Computed values

3R-CuLaO2 by PBEsol, Reuss's bound at 300 K → PBEsol-calculated K_Reuss at room temperature 107 GPa; vs experiment: bulk modulus = 154 GPa (delafossite, powder, 298 K, 3rd-order Birch-Murnaghan fit, high-pressure XRD)
NaBa2IO6 [Fm-3m] by PBEsol, Reuss's bound at 300 K → PBEsol-calculated K_Reuss at room temperature 77.4 GPa
V2Nb [Fd-3m, #227] by PBEsol, Reuss's bound at 300 K → PBEsol-calculated K_Reuss at room temperature 193 GPa
RuRe [Pmma, #51] by PBEsol, Reuss's bound at 300 K → PBEsol-calculated K_Reuss at room temperature 363 GPa